First-principles data

compound  symmetry  case  theory  remark  result
rhombohedral Cr<sub>3</sub>WZr<sub>2</sub>  R-3m  -  r2SCAN  -  density of states within about 0.4 eV of the Fermi level 0.706 states/eV per atom
rhombohedral InCu<sub>2</sub>Ba  R-3m  point defect Cd<sub>In</sub>, substitution level 1/8  BEEF-vdW  -  density of states within about 0.4 eV of the Fermi level 0.555 states/eV per atom
orthorhombic Sn<sub>4</sub>CoSc  Fmmm  point defect Rh<sub>Co</sub>, substitution level 1/4  WC  -  density of states within about 0.4 eV of the Fermi level 0.526 states/eV per atom
hexagonal SnCu<sub>2</sub>Zr  P6<sub>3</sub>/mmc  -  SOGGA  -  density of states within about 0.4 eV of the Fermi level 0.308 states/eV per atom
rhombohedral AgAuPdLa  R3m  -  r2SCAN-L  -  density of states within about 0.4 eV of the Fermi level 0.411 states/eV per atom
orthorhombic Al<sub>2</sub>Rh<sub>3</sub>Ir<sub>3</sub>  Pmmm  -  PBEsol  -  density of states within about 0.4 eV of the Fermi level 0.919 states/eV per atom
orthorhombic Ti<sub>4</sub>Zr<sub>3</sub>As<sub>4</sub>  Immm  -  HISS  -  density of states within about 0.4 eV of the Fermi level 0.421 states/eV per atom
Ge4Bi3InTe10  Pm  neutral Bi vacancy (site 3 of 3), 36-atom cell  HSEsol  -  density of states within about 0.4 eV of the Fermi level 0.272 states/eV per atom
monoclinic Sn<sub>3</sub>Ge<sub>2</sub>  C2  point defect V<sub>Sn</sub><sup>×</sup> (site 6 of 6), supercell of 30 atoms  SCAN  -  density of states within about 0.4 eV of the Fermi level 0.275 states/eV per atom
rhombohedral Cu<sub>3</sub>NiMg<sub>2</sub>  R-3m  -  HSE03  -  density of states within about 0.4 eV of the Fermi level 0.290 states/eV per atom
cubic Ga<sub>12</sub>PtY<sub>4</sub>  Im-3m  point defect Ge<sub>Ga</sub> (9-fold site), substitution level 1/24  BEEF-vdW  doubtful  density of states within about 0.4 eV of the Fermi level 0.302 states/eV per atom
Fe6CoPd3Ni2  P4mm  Li substituting for Pd (site 2 of 3), 16.7% Li  r2SCAN  -  density of states within about 0.4 eV of the Fermi level 0.675 states/eV per atom; spin polarisation near the Fermi level -62.41 %; net spin moment of the cell 44.55 μB; largest spin moment on one atom 3.194 μB